Formula, Symmetry, Case, Method, Remark, l = 1 component of the spin population in the atom's PAW sphere [electrons]
rutile TiO2, P42/mnm, "Al on Ti's site next to interstitial H, charge -1, spin 1/2, about C1 symmetry, nucleus: O with 3 Ti at 1.87 to 2.03 Å, 2.03 Å from the atom with the most spin, the higher in isotropic coupling's size of 2 such", HSE06, -, -0.008
wurtzite AlN, -, "scandium–germanium defect pair (Sc_Al–Ge_Al), charge 0, spin 1/2, about C1 symmetry, nucleus: N with 3 Al at 1.88 to 1.92 Å and 1 Ge at 1.93 Å, 1.93 Å from the atom with the most spin", HSE06, this charge is never the stable one, 0.059
β-Si3N4, P63/m, "Hf on Si's site next to a vacancy of N, charge 0, spin 1/2, on the N site with 3 Si at a mean 1.73 Å, about Cs symmetry, nucleus: N with 3 Si at 1.75 to 1.79 Å and 1 Hf at 2.74 Å, 2.74 Å from the atom with the most spin", HSE06, -, 0.038
monoclinic ZrO2, "P21/c, #14", "yttrium–germanium defect pair (Y_Zr–Ge_Zr), charge 0, spin 1/2, about C1 symmetry, nucleus: O with 1 Ge at 1.87 Å, 1 Zr at 2.19 Å and 1 Y at 2.59 Å, 2.2 Å from the atom with the most spin", HSE06, "a lower, rearranged state exists", 0.377